First-principles data

At the PBE0 level, PbSbO2I [Cmcm] shows a VRH shear modulus G of 23.82 GPa, a Young's modulus (Voigt–Reuss–Hill average) of 60.80 GPa, a ν_VRH of 0.276, a speed of sound (longitudinal, polycrystalline) of 3.245 km s⁻¹, a shear sound speed (polycrystalline) of 1.805 km s⁻¹ and a Debye temperature (elastic) of 213.1 K.
At the PET-MAD-S 1.6+D3(BJ) (machine-learned potential) level, Po6Bi2As4Se3 [C2/m, No. 12] shows a VRH shear modulus G of 12.50 GPa, a Young's modulus (Voigt–Reuss–Hill average) of 31.93 GPa, a highest zone-center phonon frequency of the computed cell of 177.1 1/cm, a mixing energy relative to Po2As2Se and Po2Bi2Se in the R-3m structure of 13.90 meV/atom and a ν_VRH of 0.278.
According to MACE-MPA-0 (machine-learned potential), Cu6Pt3Ni5Co2 [P1, No. 1] has a VRH shear modulus G of 71.77 GPa, a Young's modulus (Voigt–Reuss–Hill average) of 189.5 GPa, a highest zone-center phonon frequency of the computed cell of 242.4 1/cm, a mixing energy relative to CoNi4Cu3 and CoPt4Cu3 in the Cm structure of -14.47 meV/atom, a ν_VRH of 0.320 and a speed of sound (longitudinal, polycrystalline) of 4.842 km s⁻¹.
According to MACE-MPA-0 (machine-learned potential), TiZrMg2O6 [P21/c, No. 14] has a VRH shear modulus G of 85.71 GPa, a Young's modulus (Voigt–Reuss–Hill average) of 220.0 GPa, a highest zone-center phonon frequency of the computed cell of 738.0 1/cm, a ν_VRH of 0.283, a speed of sound (longitudinal, polycrystalline) of 8.131 km s⁻¹ and a shear sound speed (polycrystalline) of 4.472 km s⁻¹.